[r²SCAN+rVV10] clean (111) facet of Cu, bis(ethylcyclopentadienyl)ruthenium adsorbed on a full inhibitor layer of butylphosphonic acid (bound by BuPO3H2 → PC4H10O3* + ½ H2; 5.4 per nm²), 1.48 nm² cell: shortest distance from the molecule's C to an inhibitor's H = 2.69 Å, height of the precursor's Ru above the undisturbed layer's top heavy atom = 3.3 Å, net Bader charge of the adsorbed molecule = 0.01 e
[r²SCAN+rVV10] clean (0001) facet of Ru, bis(ethylcyclopentadienyl)ruthenium adsorbed on a full inhibitor layer of 1,2,4-triazole (bound by triazole → C2H3N3*; 3.8 per nm²), 1.57 nm² cell: shortest distance from the molecule's C to an inhibitor's H = 2.32 Å, height of the precursor's Ru above the undisturbed layer's top heavy atom = 3.4 Å, net Bader charge of the adsorbed molecule = -0.01 e